Calculated properties

DFT (r2SCAN) predicts that InAl2As2Bi (space group No. 156) (on the lattice of InAl2As2Sb) (remark: without LO-TO splitting) has a highest phonon wavenumber at q = 0 (without LO–TO splitting) of 371 cm^-1. PET-OMat-S (machine-learned potential) predicts that SbCoF6 (space group No. 148) (remark: without LO-TO splitting) has a highest phonon wavenumber at q = 0 (without LO–TO splitting) of 492 cm^-1.